crystal, symmetry, functional, result
Ba2CaSnSe4, P2/m, DFT-HSE06, calculated least direct gap 2.38 eV; calculated band gap with spin-orbit coupling 2.12 eV; calculated least direct gap with spin-orbit coupling 2.34 eV
trigonal KNaReCl6 (potassium sodium rhenium chloride), "P-31c, #163", r2SCAN+rVV10, mean Bader charge (K) 0.87 e; mean Bader charge (Na) 0.88 e; mean Bader charge (Re) 1.85 e; mean Bader charge (Cl) -0.60 e